Computed values

When an In atom (with a share of the trapped electrons; neighbours O at 2.14, 2.16, 2.19, 2.22 and 2.29 Å; nearest metal In at 2.86 Å; 2.12 Å from the defect) at an O vacancy (charge 0; the missing O was bonded to 4 In; nearest metals In at 1.9 Å, In at 2.1 Å, In at 2.3 Å, In at 2.8 Å and In at 3.9 Å) in a-In₂O₃ is calculated with r2SCAN meta-GGA (remark: such values missed their lab check, which had only other elements; a learned potential made the glass; the structure isn't a minimum in HSE06; it may ionize in a larger cell), the ¹¹⁵In nuclear quadrupole coupling constant (C_Q) is -148 MHz and the quadrupole asymmetry parameter η is 0.31.

We ran r2SCAN meta-GGA on an In atom (bonded to 5 O; 3.62 Å from the defect) at an O vacancy holding one H (charge +1; as H on metal; the missing O was bonded to 2 In and 1 Ga; nearest metals Ga at 1.8 Å, In at 2.5 Å, In at 2.5 Å, Zn at 3.2 Å and In at 3.6 Å) in amorphous In-Ga-Zn oxide (In:Ga:Zn = 5:1:6) (remark: such values missed their lab check, which had only other elements; a learned potential made the glass) and found that its ¹¹⁵In nuclear quadrupole coupling constant (C_Q) is 359 MHz and its quadrupole asymmetry parameter η is 0.78.

We ran HSE06 on r2SCAN geometries on an In atom (bonded to 5 O; 2.78 Å from the defect) at an O vacancy (charge +2; the missing O was bonded to 4 In; nearest metals In at 2.6 Å, In at 2.7 Å, In at 2.7 Å, In at 2.8 Å and Zn at 3.4 Å) in In-Zn-O in the amorphous phase (In:Zn at. ratio 1:1) (remark: such values missed their lab check, which had only other elements; a learned potential made the glass; includes a lasting rearrangement of the glass; the sign means little, as η is near 1) and found that its ¹¹⁵In nuclear quadrupole coupling constant (C_Q) is -171 MHz.

When an In atom (bonded to 5 O; 3.62 Å from the defect) at an O vacancy holding two H (charge 0; as two H on metals; the missing O was bonded to 2 In and 1 Ga; nearest metals Ga at 1.9 Å, In at 2.0 Å, In at 2.1 Å, In at 3.4 Å and In at 3.8 Å) in amorphous In-Ga oxide (In:Ga = 2:1) is calculated with r2SCAN meta-GGA (remark: such values missed their lab check, which had only other elements; a learned potential made the glass; the structure isn't a minimum in HSE06; includes a lasting rearrangement of the glass), the ¹¹⁵In nuclear quadrupole coupling constant (C_Q) is 281 MHz and the quadrupole asymmetry parameter η is 0.31.

When an In atom (bonded to 6 O at 2.15 to 2.23 Å) in amorphous In-Zn oxide (In:Zn = 2:1) (defect-free, quenched sample 5) is calculated with LAK on r2SCAN geometries (remark: such values missed their lab check, which had only other elements; a learned potential made the glass; the sign means little, as η is near 1), the ¹¹⁵In nuclear quadrupole coupling constant (C_Q) is -136 MHz.

We ran LAK on r2SCAN geometries on an In atom (bonded to 6 O; to 5 O without the defect; 2.55 Å from the defect) at interstitial H (charge -1; as a hydroxyl; nearest metals In at 2.5 Å, In at 2.7 Å, In at 2.8 Å, Ga at 2.8 Å and Ga at 2.9 Å) in amorphous In-Ga-Zn oxide (In:Ga:Zn = 10:1:1) (remark: such values missed their lab check, which had only other elements; a learned potential made the glass; it may ionize in a larger cell; metals trap two of the electrons, and in HSE06 such forms are almost never as stable as charge +1) and found that its ¹¹⁵In nuclear quadrupole coupling constant (C_Q) is -210 MHz.

When an In atom (bonded to 6 O; 3.69 Å from the defect) at an O vacancy holding two H (charge 0; as two H on metals; the missing O was bonded to 2 In and 1 Ga; nearest metals In at 1.8 Å, Ga at 2.0 Å, In at 2.9 Å, Zn at 3.1 Å and In at 3.3 Å) in amorphous In-Ga-Zn oxide (In:Ga:Zn = 3:1:1) is calculated with LAK on r2SCAN geometries (remark: such values missed their lab check, which had only other elements; a learned potential made the glass; includes a lasting rearrangement of the glass), the ¹¹⁵In nuclear quadrupole coupling constant (C_Q) is 247 MHz.

When an In atom (bonded to 6 O; 3.32 Å from the defect) at interstitial H (charge +1; as a hydroxyl; nearest metals Zn at 2.3 Å, Ga at 2.4 Å, In at 2.6 Å, Ga at 3.0 Å and In at 3.0 Å) in amorphous InGaZnO_x (In/Ga/Zn molar ratio 3/2/1) is calculated with LAK on r2SCAN geometries (remark: such values missed their lab check, which had only other elements; a learned potential made the glass), the ¹¹⁵In nuclear quadrupole coupling constant (C_Q) is 251 MHz.

We ran HSE06 on r2SCAN geometries on an In atom (bonded to 5 O; to 4 O without the defect; 2.98 Å from the defect) at an O vacancy holding one H (charge +1; as H on metal; the missing O was bonded to 1 In and 3 Zn; nearest metals Zn at 1.9 Å, Zn at 1.9 Å, In at 2.4 Å, Zn at 2.8 Å and In at 3.0 Å) in In-Zn-O in the amorphous phase (In:Zn at. ratio 1:2) (remark: such values missed their lab check, which had only other elements; a learned potential made the glass; includes a lasting rearrangement of the glass) and found that its ¹¹⁵In nuclear quadrupole coupling constant (C_Q) is -300 MHz.

When an In atom (bonded to 5 O; 3.39 Å from the defect) at interstitial H (charge +1; as a hydroxyl; nearest metals Ga at 2.4 Å, Ga at 2.5 Å, In at 2.7 Å, Ga at 2.9 Å and Ga at 3.0 Å) in amorphous In-Ga-Zn oxide (In:Ga:Zn = 2:3:1) is calculated with r2SCAN meta-GGA (remark: such values missed their lab check, which had only other elements; a learned potential made the glass), the ¹¹⁵In nuclear quadrupole coupling constant (C_Q) is -48 MHz and the quadrupole asymmetry parameter η is 0.55.

We ran LAK on r2SCAN geometries on an In atom (bonded to 5 O at 2.02 to 2.32 Å) in In-Ga-O in the amorphous phase (In:Ga at. ratio 3:1) (defect-free, quenched sample 6) (remark: such values missed their lab check, which had only other elements; a learned potential made the glass) and found that its ¹¹⁵In nuclear quadrupole coupling constant (C_Q) is 271 MHz.

We ran HSE06 on r2SCAN geometries on an In atom (bonded to 6 O; 3.76 Å from the defect) (the lower in coupling of 2 such) at an O vacancy with one H 4.6 Å away (charge +1; as H on metal; the missing O was bonded to 1 In and 3 Zn; the metals nearest to the vacant site are Zn at 1.9 Å, Zn at 2.3 Å, In at 2.6 Å, Zn at 2.9 Å and Ga at 3.2 Å) in amorphous InGaZnO₄ quenched at 270 K/ps (remark: such values missed their lab check, which had only other elements; a learned potential made the glass; includes a lasting rearrangement of the glass; the sign means little, as η is near 1) and found that its ¹¹⁵In nuclear quadrupole coupling constant (C_Q) is -215 MHz.

We ran r2SCAN meta-GGA on an In atom (bonded to 6 O; 2.75 Å from the defect) at interstitial H (charge -1; as a hydroxyl; nearest metals In at 2.5 Å, In at 2.7 Å, In at 2.8 Å, In at 3.2 Å and In at 3.3 Å) in amorphous InGaZnO_x (In/Ga/Zn molar ratio 4/1/1) (remark: such values missed their lab check, which had only other elements; a learned potential made the glass; metals trap two of the electrons, and in HSE06 such forms are almost never as stable as charge +1; includes a lasting rearrangement of the glass) and found that its ¹¹⁵In nuclear quadrupole coupling constant (C_Q) is 215 MHz and its quadrupole asymmetry parameter η is 0.57.

We ran r2SCAN meta-GGA on an In atom (bonded to 4 O; 3.06 Å from the defect) at interstitial H (charge -1; as H on metal; nearest metals Zn at 1.6 Å, In at 1.9 Å, In at 3.1 Å, In at 3.3 Å and Zn at 3.5 Å) in amorphous InGaZnO_x (In/Ga/Zn molar ratio 2/1/3) (remark: such values missed their lab check, which had only other elements; a learned potential made the glass; usually not the lowest form at this charge) and found that its ¹¹⁵In nuclear quadrupole coupling constant (C_Q) is -129 MHz and its quadrupole asymmetry parameter η is 0.88.

We ran LAK on r2SCAN geometries on an In atom (bonded to 6 O; to 5 O without the defect; 2.84 Å from the defect) at an O vacancy (charge +2; the missing O was bonded to 2 In and 2 Zn; nearest metals Zn at 2.2 Å, Zn at 2.2 Å, Ga at 2.7 Å, In at 2.8 Å and In at 2.9 Å) in amorphous In-Ga-Zn oxide (In:Ga:Zn = 1:1:4) (remark: such values missed their lab check, which had only other elements; a learned potential made the glass) and found that its ¹¹⁵In nuclear quadrupole coupling constant (C_Q) is 279 MHz.

When an In atom (bonded to 5 O; 3.29 Å from the defect) at interstitial H (charge +1; as a hydroxyl; nearest metals Ga at 2.4 Å, In at 2.5 Å, In at 2.5 Å, Zn at 2.7 Å and Ga at 2.9 Å) in amorphous In-Ga-Zn oxide (In:Ga:Zn = 1:3:2) is calculated with LAK on r2SCAN geometries (remark: such values missed their lab check, which had only other elements; a learned potential made the glass), the ¹¹⁵In nuclear quadrupole coupling constant (C_Q) is 255 MHz.

When an In atom (bonded to 6 O; 3.68 Å from the defect) at interstitial H (charge -1; as H on metal; nearest metals Zn at 1.7 Å, In at 2.0 Å, Zn at 2.5 Å, Zn at 3.2 Å and In at 3.3 Å) in In-Zn-O in the amorphous phase (In:Zn at. ratio 5:1) is calculated with r2SCAN meta-GGA (remark: such values missed their lab check, which had only other elements; a learned potential made the glass; usually not the lowest form at this charge; the sign means little, as η is near 1), the ¹¹⁵In nuclear quadrupole coupling constant (C_Q) is 158 MHz and the quadrupole asymmetry parameter η is 0.93.

We ran r2SCAN meta-GGA on an In atom (bonded to 6 O; to 7 O without the defect; 2.93 Å from the defect) at interstitial H (charge +1; as a hydroxyl; nearest metals Ga at 2.3 Å, In at 2.7 Å, In at 2.7 Å, In at 2.9 Å and In at 2.9 Å) in amorphous InGaZnO_x (In/Ga/Zn molar ratio 3/1/2) (remark: such values missed their lab check, which had only other elements; a learned potential made the glass; includes a lasting rearrangement of the glass) and found that its ¹¹⁵In nuclear quadrupole coupling constant (C_Q) is -187 MHz and its quadrupole asymmetry parameter η is 0.09.

We ran HSE06 on r2SCAN geometries on an In atom (with a share of the trapped electrons; neighbours O at 2.19, 2.21, 2.24 and 2.36 Å; H at 2.32 Å; nearest metal In at 2.88 Å; 2.06 Å from the defect) at an O vacancy holding one H (charge -1; as H on metal; the missing O was bonded to 2 In and 1 Zn; nearest metals Zn at 1.9 Å, In at 2.1 Å, In at 2.2 Å, Zn at 2.6 Å and Zn at 2.9 Å) in In-Zn-O in the amorphous phase (In:Zn at. ratio 1:3) (remark: such values missed their lab check, which had only other elements; a learned potential made the glass; it may ionize in a larger cell; metals trap two of the electrons, and in HSE06 such forms are almost never as stable as charge +1) and found that its ¹¹⁵In nuclear quadrupole coupling constant (C_Q) is 251 MHz and its quadrupole asymmetry parameter η is 0.30.

When an In atom (bonded to 6 O at 2.07 to 2.64 Å) in amorphous InGaZnO_x (In/Ga/Zn molar ratio 5/1/3) (defect-free, quenched sample 6) is calculated with LAK on r2SCAN geometries (remark: such values missed their lab check, which had only other elements; a learned potential made the glass), the ¹¹⁵In nuclear quadrupole coupling constant (C_Q) is 234 MHz.

When an In atom (bonded to 6 O at 2.07 to 2.36 Å) in amorphous InGaZnO_x (In/Ga/Zn molar ratio 1/3/6) (defect-free, quenched sample 7) is calculated with LAK on r2SCAN geometries (remark: such values missed their lab check, which had only other elements; a learned potential made the glass; the sign means little, as η is near 1), the ¹¹⁵In nuclear quadrupole coupling constant (C_Q) is -233 MHz.

When an In atom (bonded to 6 O; to 7 O without the defect; 2.44 Å from the defect) at an O vacancy (charge +2; the missing O was bonded to 3 In and 1 Zn; nearest metals In at 2.2 Å, In at 2.4 Å, In at 2.4 Å, Zn at 2.9 Å and Ga at 3.5 Å) in amorphous InGaZnO_x (In/Ga/Zn molar ratio 2/1/1) is calculated with r2SCAN meta-GGA (remark: such values missed their lab check, which had only other elements; a learned potential made the glass; includes a lasting rearrangement of the glass), the ¹¹⁵In nuclear quadrupole coupling constant (C_Q) is -177 MHz and the quadrupole asymmetry parameter η is 0.67.

We ran HSE06 on r2SCAN geometries on an In atom (bonded to 5 O; 3.64 Å from the defect) at an O vacancy (charge +2; the missing O was bonded to 2 In and 1 Ga; nearest metals Ga at 2.4 Å, In at 2.4 Å, In at 2.4 Å, Zn at 3.0 Å and In at 3.6 Å) in amorphous In-Ga-Zn oxide (In:Ga:Zn = 1:2:1) (remark: such values missed their lab check, which had only other elements; a learned potential made the glass) and found that its ¹¹⁵In nuclear quadrupole coupling constant (C_Q) is -192 MHz.